First-principles data

Task: estimate the DD-PBE0 on r2SCAN+rVV10 geometries result for a superlattice of alternating (001) layers of perovskite SrZrO<sub>3</sub> and BaZrO<sub>3</sub> (1/1 cation-plane stacking, zero stress, P21/m symmetry) (remark: not checked against measurements; its symmetry isn't settled).
Answer: calculated E<sub>g</sub> 5.36 eV

Task: estimate the HSE06 on r2SCAN+rVV10 geometries result for layered hexagonal (held flat) BeO (stress-free) (remark: this method missed its lab check).
Answer: calculated E<sub>g</sub> 7.84 eV

Task: estimate the HSE06 on r2SCAN+rVV10 geometries result for wurtzite GaN with In on 8.33% of the cation sites ((0001) film at 0% biaxial strain, one quasi-random Ga44In4N48 cell, lowest unconstrained path found for polarization reversal in 48 formula units).
Answer: calculated E<sub>g</sub> (at the transition state) 2.80 eV

Q: What does HSE06 on r2SCAN+rVV10 geometries give for polar orthorhombic (Pca21) HfO2 with La on 12.5% of the cation sites and compensating vacancies on 3.12% of the O sites ((001) film at -2% biaxial strain, one quasi-random Hf28La4O62 cell, uniform polarization reversal with oxygen crossing the cation planes, through Pbcm) (remark: the polar phase is strongly distorted)?
A: The calculated E<sub>g</sub> (at the transition state) is 4.47 eV.

Task: estimate the HSE06 on r2SCAN+rVV10 geometries result for polar orthorhombic (Pca21) ZrO2 with La on 6.25% of the cation sites and Cl on 3.12% of the anion sites (stress-free, one quasi-random Zr30La2O62Cl2 cell, uniform polarization reversal with oxygen crossing the cation planes, through Pbcm).
Answer: calculated E<sub>g</sub> (at the transition state) 5.16 eV

Task: estimate the HSE06 on r2SCAN+rVV10 geometries result for polar orthorhombic (Pca21) HfO2 with Sc on 6.25% of the cation sites and compensating vacancies on 1.56% of the O sites ((111) film at +3% biaxial strain, one quasi-random Hf30Sc2O63 cell, uniform polarization reversal through the tetragonal structure) (remark: the tetragonal structure is distorted).
Answer: calculated E<sub>g</sub> (at the transition state) 5.49 eV

Q: What does HSE06 on r2SCAN+rVV10 geometries give for the In<sub>2</sub>S<sub>3</sub>/In<sub>2</sub>S<sub>3</sub> bilayer with α-In<sub>2</sub>Se<sub>3</sub>-type layers, sixfold sides facing each other and stacking sequence AbBcA BaCcB (vertical pressure P<sub>z</sub> = 1 GPa, site labels in bottom-up order, uppercase anions) (remark: not checked against measurements; a layer's own planes slip at some shifts, so it may keep its form only by symmetry)?
A: The calculated E<sub>g</sub> is 1.82 eV.

Q: What does HSE06 on r2SCAN+rVV10 geometries give for polar orthorhombic (Pca21) HfO<sub>2</sub> with La on 6.25% of the cation sites and compensating vacancies on 1.56% of the O sites ((001) thin film, 0% epitaxial strain, one Hf<sub>30</sub>La<sub>2</sub>O<sub>63</sub> SQS supercell, lowest unconstrained path found for ferroelectric switching of 32 f.u.)?
A: The calculated E<sub>g</sub> (at the transition state) is 4.81 eV.

Task: estimate the HSE06 on r2SCAN+rVV10 geometries result for a bilayer of H-MoSTe (S-Mo-Te from the bottom) in AbA BaB stacking (sites lettered from the bottom, anions in capitals) (remark: not checked against measurements; rough, as the gap is nearly or fully closed).
Answer: calculated E<sub>g</sub> 0.08 eV

Q: What does HSE06 on r2SCAN+rVV10 geometries give for polar orthorhombic ZrO<sub>2</sub> (space group Pca2₁) (film orientation (101), biaxial strain -2%, switching mode uniform, path with polar and spacer layers exchanged)?
A: The calculated E<sub>g</sub> (at the transition state) is 5.84 eV.

Task: estimate the HSE06 on r2SCAN+rVV10 geometries result for S-substituted polar orthorhombic ZrO<sub>2</sub> (Pca2_1) with S on 6.25% of the anion sites (shift-across path via Pbcm (O crosses the cation planes), homogeneous reversal, Zr<sub>32</sub>O<sub>60</sub>S<sub>4</sub> cell, zero stress).
Answer: calculated E<sub>g</sub> (at the transition state) 3.56 eV

Q: What does r2SCAN+rVV10 give for Sc,P-codoped polar orthorhombic HfO<sub>2</sub> (Pca2₁) with 6.25% Sc and 6.25% P on the cation sites (fully relaxed, single Hf<sub>28</sub>Sc<sub>2</sub>P<sub>2</sub>O<sub>64</sub> SQS) (remark: not checked against measurements)?
A: The calculated E<sub>g</sub> (counting any defect levels) is 4.75 eV.

Task: estimate the HSE06 on r2SCAN+rVV10 geometries result for polar orthorhombic (Pca21) HfO2 with Al on 6.25% of the cation sites and Mo on 3.12% of the cation sites (stress-free, one quasi-random Hf29Al2MoO64 cell, uniform polarization reversal with the polar and spacer layers swapping roles).
Answer: calculated E<sub>g</sub> (at the transition state) 3.43 eV

Task: estimate the rev-vdW-DF2 result for a bilayer of GaSe-type Ga2SSe (S-Ga-Ga-Se from the bottom) on SnS2 in AbC BaaB stacking (stacking notation starts at the bottom, capitals mark anions, common in-plane lattice imposed on the layers) (remark: not checked against measurements).
Answer: calculated E<sub>g</sub> 0.77 eV

Q: What does r2SCAN+rVV10 give for an antiparallel bilayer of MoGe2N4 in AbBcBbA CbBaBbC stacking (atomic planes listed from the bottom, A/B/C for anions and a/b/c for cations) (remark: not checked against measurements)?
A: The calculated E<sub>g</sub> is 1.02 eV.

Task: estimate the HSE06 on r2SCAN+rVV10 geometries result for a 6-layer stack of BN in Ab Ca Bc Ca Ab Bc stacking (atomic planes listed from the bottom, A/B/C for anions and a/b/c for cations) (remark: not checked against measurements).
Answer: calculated E<sub>g</sub> 5.46 eV